We ran LDA on monoclinic In$_5$Se$_6$ (C2/m) and found that its density of states within about 0.4 eV of the Fermi level is 0.247 states/eV per atom.
When magnesium incorporated on the titanium sublattice (MgTi) in cubic PdSbTi$_6$ (Pm-3) (Mg doping level: 16.7%) is calculated with r2SCAN-L, the density of states within about 0.4 eV of the Fermi level is 1.084 states/eV per atom.
When orthorhombic Al$_3$In$_3$Rb$_4$ (Imm2) is calculated with PBEsol, the volume is 34.2 Å³/atom.
We ran HSE06 on the (110) surface of Cs3IrH6 (Fm-3m) (12.7 Å film) and found that its electron affinity is 1.20 eV.